[PBEsol] stannite Ag2CdSe4Sn: average volume per atom = 27.2 Å3/atom
[PBEsol+DMFT] OP2TiZr [C2/m]: maximum long-time d-shell magnetic moment in the paramagnetic phase = 0.014 μB, max. instantaneous d moment = 1.475 μB, mass enhancement m*/m = 1.064
[HSE06] Al2As4In3Sb [R3m]: bulk elastic modulus = 59 GPa
[PBEsol] mercury indium aluminum telluride (HgInAlTe4) [I-4] (remark: without LO-TO splitting): top zone-centre optical mode = 310 cm⁻¹